Computed values

Crystal & Space group & Theory & Result \\
\hline
SbO2 & Pnna & r2SCAN & electron DOS effective mass 1.4 m0; effective DOS N$_{c}$ (T = 300 K) 4e+19 cm^-3; spacing of the two lowest CBs 0.00 eV; hole eff. mass 3.8 m0; hole density-of-states effective mass 6.1 m0; effective density of states at the valence band edge at 300 K 3.8e+20 cm^-3 \\
GdHBr$_{2}$ & P6$_{3}$/mmc & r2SCAN+rVV10 & electron DOS effective mass 43 m0; effective DOS N$_{c}$ (T = 300 K) 7.2e+21 cm^-3; energy offset of the next same-spin conduction band 0.00 eV; hole eff. mass 1.4 m0; hole density-of-states effective mass 1.7 m0; effective density of states at the valence band edge at 300 K 5.8e+19 cm^-3 \\
Rb$_{2}$MgSnCl$_{6}$ & Fm$\bar{3}$m & r2SCAN+rVV10 & electron DOS effective mass 1.2 m0; effective DOS N$_{c}$ (T = 300 K) 3.5e+19 cm^-3; spacing of the two lowest CBs 1.15 eV; hole eff. mass 1.5 m0; hole density-of-states effective mass 7.0 m0; effective density of states at the valence band edge at 300 K 4.7e+20 cm^-3 \\
K$_{2}$MnO$_{4}$ & Pnma & r2SCAN+U & electron DOS effective mass 2.6 m0; effective DOS N$_{c}$ (T = 300 K) 1e+20 cm^-3; energy offset of the next same-spin conduction band 0.00 eV; separation between the spin-up and spin-down conduction band minima 0.92 eV; hole eff. mass 5.1 m0; hole density-of-states effective mass 3.5 m0 \\
Li$_{2}$GeVO$_{5}$ & P4/nmm & r2SCAN+U & electron DOS effective mass 4.4 m0; effective DOS N$_{c}$ (T = 300 K) 2.4e+20 cm^-3; energy offset of the next same-spin conduction band 0.00 eV; hole eff. mass 41 m0; hole density-of-states effective mass 18 m0; effective density of states at the valence band edge at 300 K 1.9e+21 cm^-3 \\
Fe$_{2}$AuBr$_{8}$ & C2/m & r2SCAN+U+rVV10 & electron DOS effective mass 4.6 m0; effective DOS N$_{c}$ (T = 300 K) 2.5e+20 cm^-3; energy offset of the next same-spin conduction band 0.89 eV; hole eff. mass 6.3 m0; hole density-of-states effective mass 7.2 m0; effective density of states at the valence band edge at 300 K 4.8e+20 cm^-3 \\
CuIn$_{3}$P$_{2}$Te$_{2}$ & P$\bar{4}$m2 & r2SCAN+rVV10 & electron DOS effective mass 0.054 m0; effective DOS N$_{c}$ (T = 300 K) 3.1e+17 cm^-3; spacing of the two lowest CBs 0.87 eV; hole eff. mass 0.45 m0; hole density-of-states effective mass 1.3 m0; effective density of states at the valence band edge at 300 K 3.6e+19 cm^-3 \\
Ba3Ga2N4 & C2/c & r2SCAN & electron DOS effective mass 1.2 m0; effective DOS N$_{c}$ (T = 300 K) 3.1e+19 cm^-3; spacing of the two lowest CBs 0.17 eV; hole eff. mass 1.8 m0; hole density-of-states effective mass 4.2 m0; effective density of states at the valence band edge at 300 K 2.2e+20 cm^-3 \\
Na$_{3}$Ti$_{2}$VTe$_{6}$ & C2/m & r2SCAN+rVV10 & electron DOS effective mass 1.9 m0; effective DOS N$_{c}$ (T = 300 K) 6.4e+19 cm^-3; energy offset of the next same-spin conduction band 0.17 eV; separation between the spin-up and spin-down conduction band minima 0.25 eV; hole eff. mass 1.4 m0; hole density-of-states effective mass 1.9 m0 \\
La$_{8}$Ga$_{2}$Ti$_{2}$O$_{19}$ & Pm & r2SCAN & electron DOS effective mass 2.1 m0; effective DOS N$_{c}$ (T = 300 K) 7.7e+19 cm^-3; spacing of the two lowest CBs 0.56 eV; hole eff. mass 13 m0; hole density-of-states effective mass 16 m0; effective density of states at the valence band edge at 300 K 1.5e+21 cm^-3 \\
NiAlF$_{5}$ & Immm & r2SCAN+U & electron DOS effective mass 36 m0; effective DOS N$_{c}$ (T = 300 K) 5.5e+21 cm^-3; energy offset of the next same-spin conduction band 0.34 eV; hole eff. mass 7.7 m0; hole density-of-states effective mass 8.9 m0; effective density of states at the valence band edge at 300 K 6.6e+20 cm^-3 \\
CsLiAg$_{2}$Cl$_{4}$ & I$\bar{4}$2m & r2SCAN+rVV10 & electron DOS effective mass 0.42 m0; effective DOS N$_{c}$ (T = 300 K) 6.9e+18 cm^-3; spacing of the two lowest CBs 2.44 eV; hole eff. mass 1.7 m0; hole density-of-states effective mass 1.6 m0; effective density of states at the valence band edge at 300 K 5e+19 cm^-3 \\
K$_{2}$SrPbF$_{8}$ & P2/m & r2SCAN & electron DOS effective mass 1.5 m0; effective DOS N$_{c}$ (T = 300 K) 4.6e+19 cm^-3; hole eff. mass 5.5 m0; hole density-of-states effective mass 12 m0; effective density of states at the valence band edge at 300 K 1e+21 cm^-3; ΔE(VB1–VB2) 0.14 eV \\
orthorhombic RbK2CdCl5 & Immm & r2SCAN+rVV10 & electron DOS effective mass 0.52 m0; effective DOS N$_{c}$ (T = 300 K) 9.5e+18 cm^-3; spacing of the two lowest CBs 1.42 eV; hole eff. mass 1.7 m0; hole density-of-states effective mass 9.0 m0; effective density of states at the valence band edge at 300 K 6.8e+20 cm^-3 \\
Rb$_{3}$CuO$_{2}$ & P2$_{1}$/c & r2SCAN & electron DOS effective mass 0.76 m0; effective DOS N$_{c}$ (T = 300 K) 1.7e+19 cm^-3; spacing of the two lowest CBs 0.76 eV; hole eff. mass 36 m0; hole density-of-states effective mass 23 m0; effective density of states at the valence band edge at 300 K 2.7e+21 cm^-3 \\
Ni$_{2}$Ge$_{3}$O$_{8}$ & C2/m & r2SCAN+U & electron DOS effective mass 0.40 m0; effective DOS N$_{c}$ (T = 300 K) 6.3e+18 cm^-3; energy offset of the next same-spin conduction band 0.52 eV; hole eff. mass 4.1 m0; hole density-of-states effective mass 10 m0; effective density of states at the valence band edge at 300 K 8.3e+20 cm^-3 \\
CoCrF$_{5}$ & Immm & r2SCAN+U & electron DOS effective mass 2.8 m0; effective DOS N$_{c}$ (T = 300 K) 1.2e+20 cm^-3; energy offset of the next same-spin conduction band 0.00 eV; hole eff. mass 7.9 m0; hole density-of-states effective mass 8.9 m0; effective density of states at the valence band edge at 300 K 6.7e+20 cm^-3 \\
ZnAl$_{2}$S$_{4}$ & I$\bar{4}$ & r2SCAN & electron DOS effective mass 0.56 m0; effective DOS N$_{c}$ (T = 300 K) 1.1e+19 cm^-3; spacing of the two lowest CBs 0.10 eV; hole eff. mass 2.0 m0; hole density-of-states effective mass 4.0 m0; effective density of states at the valence band edge at 300 K 2e+20 cm^-3 \\
KCuFe$_{2}$Cl$_{8}$ & P$\bar{3}$ & r2SCAN+U+rVV10 & electron DOS effective mass 11 m0; effective DOS N$_{c}$ (T = 300 K) 9.7e+20 cm^-3; energy offset of the next same-spin conduction band 0.03 eV; hole eff. mass 42 m0; hole density-of-states effective mass 19 m0; effective density of states at the valence band edge at 300 K 2.1e+21 cm^-3 \\
Rb$_{2}$Pu$_{2}$HfSe$_{6}$ & C2/m & r2SCAN+rVV10 & electron DOS effective mass 7.4 m0; effective DOS N$_{c}$ (T = 300 K) 5e+20 cm^-3; energy offset of the next same-spin conduction band 0.00 eV; separation between the spin-up and spin-down conduction band minima 0.64 eV; hole eff. mass 0.67 m0; hole density-of-states effective mass 0.84 m0 \\
SrAlSbO$_{5}$ & C2/c & r2SCAN & electron DOS effective mass 0.43 m0; effective DOS N$_{c}$ (T = 300 K) 7.2e+18 cm^-3; spacing of the two lowest CBs 2.56 eV; hole eff. mass 2.8 m0; hole density-of-states effective mass 6.2 m0; effective density of states at the valence band edge at 300 K 3.9e+20 cm^-3 \\
Cs$_{2}$VH$_{4}$F$_{10}$ & P2$_{1}$/c & r2SCAN+U & electron DOS effective mass 24 m0; effective DOS N$_{c}$ (T = 300 K) 2.9e+21 cm^-3; energy offset of the next same-spin conduction band 0.00 eV; separation between the spin-up and spin-down conduction band minima 0.75 eV; hole density-of-states effective mass 19 m0; effective density of states at the valence band edge at 300 K 2.1e+21 cm^-3 \\
TiSe$_{2}$O$_{5}$ & C2/c & r2SCAN+U+rVV10 & electron DOS effective mass 4.7 m0; effective DOS N$_{c}$ (T = 300 K) 2.5e+20 cm^-3; spacing of the two lowest CBs 0.43 eV; hole eff. mass 1.6 m0; hole density-of-states effective mass 2.5 m0; effective density of states at the valence band edge at 300 K 9.6e+19 cm^-3 \\
BaBePH & P3m1 & r2SCAN & electron DOS effective mass 2.2 m0; effective DOS N$_{c}$ (T = 300 K) 8e+19 cm^-3; spacing of the two lowest CBs 2.22 eV; hole eff. mass 1.2 m0; hole density-of-states effective mass 1.9 m0; effective density of states at the valence band edge at 300 K 6.6e+19 cm^-3 \\
RbBa$_{2}$SbO$_{5}$ & Immm & r2SCAN & electron DOS effective mass 0.48 m0; effective DOS N$_{c}$ (T = 300 K) 8.2e+18 cm^-3; spacing of the two lowest CBs 1.46 eV; hole eff. mass 3.4 m0; hole density-of-states effective mass 4.6 m0; effective density of states at the valence band edge at 300 K 2.5e+20 cm^-3 \\
Ba$_{2}$(C$_{2}$HO$_{4}$)$_{2}$(C$_{2}$O$_{4}$)·2H$_{2}$O & P2$_{1}$/c & r2SCAN+rVV10 & electron DOS effective mass 5.3 m0; effective DOS N$_{c}$ (T = 300 K) 3.1e+20 cm^-3; spacing of the two lowest CBs 0.00 eV; hole eff. mass 11 m0; hole density-of-states effective mass 14 m0; effective density of states at the valence band edge at 300 K 1.3e+21 cm^-3 \\
SrPtRhO$_{6}$ & P312 & r2SCAN & electron DOS effective mass 11 m0; effective DOS N$_{c}$ (T = 300 K) 8.6e+20 cm^-3; energy offset of the next same-spin conduction band 0.20 eV; hole eff. mass 1.1 m0; hole density-of-states effective mass 2.8 m0; effective density of states at the valence band edge at 300 K 1.2e+20 cm^-3 \\
Tl$_{2}$ZnI$_{4}$ & P2$_{1}$ & r2SCAN+rVV10 & electron DOS effective mass 1.3 m0; effective DOS N$_{c}$ (T = 300 K) 3.7e+19 cm^-3; spacing of the two lowest CBs 0.02 eV; hole eff. mass 1.3 m0; hole density-of-states effective mass 3.0 m0; effective density of states at the valence band edge at 300 K 1.3e+20 cm^-3 \\
C$_{10}$H$_{8}$CoN$_{2}$O$_{6}$V$_{2}$ & P$\bar{1}$ & r2SCAN+rVV10 & electron DOS effective mass 11 m0; effective DOS N$_{c}$ (T = 300 K) 9.4e+20 cm^-3; energy offset of the next same-spin conduction band 0.05 eV; hole eff. mass 29 m0; hole density-of-states effective mass 12 m0; effective density of states at the valence band edge at 300 K 1e+21 cm^-3 \\
Pb$_{2}$CdTeO$_{6}$ & C2/c & r2SCAN & electron DOS effective mass 0.94 m0; effective DOS N$_{c}$ (T = 300 K) 2.3e+19 cm^-3; spacing of the two lowest CBs 0.67 eV; hole eff. mass 2.6 m0; hole density-of-states effective mass 8.3 m0; effective density of states at the valence band edge at 300 K 6e+20 cm^-3 \\
Al$_{2}$O$_{3}$ & R$\bar{3}$ & r2SCAN & electron DOS effective mass 0.41 m0; effective DOS N$_{c}$ (T = 300 K) 6.5e+18 cm^-3; spacing of the two lowest CBs 3.00 eV; hole eff. mass 2.6 m0; hole density-of-states effective mass 11 m0; effective density of states at the valence band edge at 300 K 9.6e+20 cm^-3 \\
Ra$_{2}$(NO$_{3}$)(OH)$_{3}$ & P$\bar{6}$2m & r2SCAN & electron DOS effective mass 6.1 m0; effective DOS N$_{c}$ (T = 300 K) 3.8e+20 cm^-3; spacing of the two lowest CBs 2.98 eV; hole eff. mass 1.3 m0; hole density-of-states effective mass 1.3 m0; effective density of states at the valence band edge at 300 K 3.8e+19 cm^-3 \\